Calculated properties

Q: What does RPBE ΔSCF on r²SCAN+rVV10 geometries give for a surface W atom (bonded to 10 W, and to Cl of the adsorbate; level with the adsorbate-free surface's top heavy atom; one of 8 alike) beside reacted Si(nPr)Cl3 (split into C3H7Si (on W) and 3 × Cl (on W)) on pristine W(110) (surface coverage 0.88 nm⁻²) (remark: its lab check passed, but had no case like this; other products may be lower)?
A: The core-level W 4f7/2 binding energy (from the Fermi level, calibrated to one measured line) is 31.23 eV and the core-level W 4f7/2 binding-energy shift (relative to the substrate's own line) is -0.16 eV.

Task: estimate the ωB97M-V//ωB97X-D3(BJ) result for gaseous FeCp(SiH3)(CO)2⁻ (anion of: dicarbonyl(cyclopentadienyl)(silyl)iron).
Answer: ground-state spin multiplicity 2

Task: estimate the r²SCAN ΔSCF result for a Ti atom (bonded to 1 O at 1.99 Å, 1 C at 2.08 Å, 3 Al at 2.97 to 3.18 Å and 2 Hf at 2.99 to 3.16 Å; in the electrode's outer plane) in a stack of non-crystalline HfO2 confined between the (001) faces of two Ti3AlC electrodes (remark: atoms' shifts narrowly missed their lab check; one small model of the interface; the stack's own moments are left out).
Answer: core-level Ti 2p3/2 binding energy (from the Fermi level, calibrated to one measured line) 454.42 eV and core-level Ti 2p binding-energy shift (relative to the mean line inside the electrode) 0.19 eV

Task: estimate the CCSD(T)//ωB97X-D3(BJ) result for the Si(SiH3)F + F channel of gas-phase Si(SiH3)F2 dissociation (remark: not checked against measurements).
Answer: bond dissociation energy at 0 K 5.38 eV

Q: What does harmonic transition-state theory on RPBE//rev-vdW-DF2 give for the surface reaction Mo(CO)6(ads) → Mo(CO)5(ads) + CO(ads) on NH-covered Mo(110) (4.6 NH per nm²) (slab cell with a surface area of 1.75 nm²) (remark: no saddle, as the path falls straight to the products; may be too fast, as any rise to the separated fragments isn't counted)?
A: The log10 of the forward rate constant in s⁻¹ (200 °C) is 13.0, the log10 of the forward rate constant in s⁻¹ (300 °C) is 13.1, the log10 of the forward rate constant in s⁻¹ (400 °C) is 13.1 and the log10 of the reaction probability per collision from the gas (300 °C, if the layer doesn't block it) is 0.0.

Q: What does r2SCAN give for Li-P co-doped wurtzite AlN with 4.17% Li and 4.17% P on the cation sites (fully relaxed Al44Li2P2N48 supercell, one special quasi-random structure)?
A: The static permittivity perpendicular to c (at fixed strain) is 8.07 and the static permittivity along c (at fixed strain) is 9.60.

Q: What does HSE06 on r²SCAN geometries give for an O atom (bonded to 2 In, 1 Ga and 1 Zn; to 3 In and 1 Ga without the defect; 3.30 Å from the defect) at an O vacancy holding one H (charge -1; as H on metal; the missing O was bonded to 1 In, 1 Ga and 2 Zn; nearest metals Ga at 1.5 Å, In at 1.9 Å, Zn at 2.2 Å, In at 3.0 Å and In at 3.6 Å) in amorphous In-Ga-Zn oxide (In:Ga:Zn = 2:1:2) (remark: such values missed their lab check; a learned potential made the glass; metals trap two of the electrons, and in HSE06 such forms are almost never as stable as charge +1)?
A: The quadrupole coupling C_Q of ¹⁷O is 3.93 MHz.

Q: What does r²SCAN+SOC + Boltzmann transport with a constant relaxation time give for L12 Pt3Sc (Pm-3m) (DFT-r2SCAN optimised crystal structure) (remark: the same calculation in r2SCAN missed its lab check on Hall coefficients for a constant mean free path)?
A: The ordinary weak-field Hall coefficient at 295 K (negative if electron-like) is 2.12 ×10⁻¹⁰ m³/C.

Q: What does PBE0-D3(BJ)//ωB97X-D3(BJ) give for the gas-phase dissociation SiF4(NHMe2) → SiF3(NHMe2) + F (remark: not checked against measurements)?
A: The bond dissociation energy at 0 K is 6.53 eV.

Q: What does harmonic transition-state theory on optB88-vdW//rev-vdW-DF2 give for the reaction COH* → OH* + C* on Si-terminated tetragonal MoSi2(112) (remark: the same calculation in rev-vdW-DF2 missed its lab check on barriers)?
A: The log10 of the forward rate constant in s⁻¹ (200 °C) is 2.2, the log10 of the forward rate constant in s⁻¹ (300 °C) is 4.0 and the log10 of the forward rate constant in s⁻¹ (400 °C) is 5.3.

Q: What does ωB97M-V/SMD//B3LYP-D4 give for Si–Ge bond cleavage in SiHF2-GeH3 (a cluster model of SiGe) by HF in aqueous solution (3 additional explicit water molecules, 1 M etchant, associative mechanism) (remark: this method missed its lab check; in ωB97M-V/SMD it lies below a neighboring minimum, so is no barrier from that side)?
A: The Gibbs energy of the first transition state relative to the separated reactants (Si-F forms and H transfer, 25 °C) is 25.7 kJ/mol.

Task: estimate the r2SCAN result for the fluorine interstitial paired with the fluorine interstitial in diamond cubic silicon (ground-state structure at each charge state q) (remark: the pair may not be bound).
Answer: relaxation volume (charge +2, Fermi level at the valence band top) 25.8 Å³, relaxation volume (charge +2, Fermi level at the conduction band bottom) 20.1 Å³, slope of the formation energy with tensile biaxial strain in the (001) plane (charge +2, Fermi level at the valence band top, minimum over orientations) -198 meV/%, slope of the formation energy with tensile biaxial strain in the (001) plane (charge +2, Fermi level at the valence band top, maximum over orientations) -195 meV/%, slope of the formation energy with tensile strain under uniaxial stress along [110] (charge +2, Fermi level at the valence band top, minimum over orientations) -167 meV/% and slope of the formation energy with tensile strain under uniaxial stress along [110] (charge +2, Fermi level at the valence band top, maximum over orientations) -16 meV/%